Simulation summary

formula & case & method & remark & result \\
\hline
aniline adsorbed on bare NiAl(110) & coverage 1.08 per nm², intact & r2SCAN+rVV10 & - & deformation energy of the substrate 0.07 eV; ΔE_def of the adsorbate 0.04 eV; E_int between the deformed adsorbate and surface -1.21 eV; E_ads,nl (nonlocal dispersion part of the adsorption energy) -0.43 eV \\
O₂ adsorbed at the a-Al₂O₃ surface with an F density of 7.2 per nm² & coverage 0.90 per nm², intact & r2SCAN+rVV10 & one small patch, and a learned potential made the glass; the surface is metastable, as it has a lower form & deformation energy of the substrate 0.04 eV; ΔE_def of the adsorbate 0.00 eV; E_int between the deformed adsorbate and surface -0.32 eV; E_ads,nl (nonlocal dispersion part of the adsorption energy) -0.09 eV; ΔZPE of adsorption 0.03 eV; highest adsorbate harmonic frequency 1610 cm^-1 \\
AlMe2Cl adsorbed on TiN(111), with a full layer of NH in the places of the next N & coverage 1.08 per nm², intact & r2SCAN+rVV10 & an idealized termination; a bond of the surface opens & deformation energy of the substrate 1.07 eV; ΔE_def of the adsorbate 1.21 eV; E_int between the deformed adsorbate and surface -3.78 eV; E_ads,nl (nonlocal dispersion part of the adsorption energy) -0.44 eV \\
SiMe3(NEt2) adsorbed on dried amorphous SiO2, with strained, exposed Si and 1.4 free OH per nm² & coverage 0.69 per nm², intact & r2SCAN+rVV10 & one small patch, and a learned potential made the glass; the surface is metastable, as it has a lower form & deformation energy of the substrate 1.31 eV; ΔE_def of the adsorbate 0.56 eV; E_int between the deformed adsorbate and surface -3.55 eV; E_ads,nl (nonlocal dispersion part of the adsorption energy) -0.63 eV \\
GeCl₄ adsorbed on OH-terminated amorphous HfO₂ (6.7 OH nm⁻²) & coverage 0.84 per nm², intact & r2SCAN+rVV10 & one small patch, and a learned potential made the glass; at best metastable, as a reacted form is lower in r2SCAN+rVV10 & deformation energy of the substrate 1.79 eV; ΔE_def of the adsorbate 2.53 eV; E_int between the deformed adsorbate and surface -5.69 eV; E_ads,nl (nonlocal dispersion part of the adsorption energy) -0.51 eV; ΔZPE of adsorption 0.03 eV; highest adsorbate harmonic frequency 370 cm^-1 \\
BCl₃ on the Si(100)-(2×1):F surface, one F on every dimer atom & coverage 0.85 per nm², intact & r2SCAN+rVV10 & at best metastable, as a reacted form is lower in r2SCAN+rVV10 & deformation energy of the substrate 0.03 eV; ΔE_def of the adsorbate 0.00 eV; E_int between the deformed adsorbate and surface -0.32 eV; E_ads,nl (nonlocal dispersion part of the adsorption energy) -0.20 eV; ΔZPE of adsorption 0.01 eV; highest adsorbate harmonic frequency 954 cm^-1 \\
SiCl₄ on rutile TiO₂(110) with a chlorinated surface of 2.6 terminal and 2.6 bridging Cl per nm² & coverage 0.87 per nm², intact & r2SCAN+rVV10 & - & deformation energy of the substrate 0.02 eV; ΔE_def of the adsorbate 0.03 eV; E_int between the deformed adsorbate and surface -0.60 eV; E_ads,nl (nonlocal dispersion part of the adsorption energy) -0.39 eV; ΔZPE of adsorption 0.01 eV; highest adsorbate harmonic frequency 629 cm^-1 \\
β-Si₃N₄(0001) surface bearing 6.0 OH and 6.0 NH per nm², with adsorbed RuO₄ & coverage 0.67 per nm², intact & r2SCAN+rVV10 & the surface is metastable, as it has a lower form & deformation energy of the substrate 0.02 eV; ΔE_def of the adsorbate 0.00 eV; E_int between the deformed adsorbate and surface -0.51 eV; E_ads,nl (nonlocal dispersion part of the adsorption energy) -0.27 eV; ΔZPE of adsorption 0.02 eV; highest adsorbate harmonic frequency 989 cm^-1 \\
NF₃ precursor or reactant on an unpassivated monoclinic ZrO₂(1̄11) surface & coverage 0.75 per nm², intact & r2SCAN+rVV10 & at best metastable, as a reacted form is lower in r2SCAN+rVV10 & deformation energy of the substrate 0.02 eV; ΔE_def of the adsorbate 0.01 eV; E_int between the deformed adsorbate and surface -0.51 eV; E_ads,nl (nonlocal dispersion part of the adsorption energy) -0.22 eV; ΔZPE of adsorption 0.04 eV; highest adsorbate harmonic frequency 1065 cm^-1 \\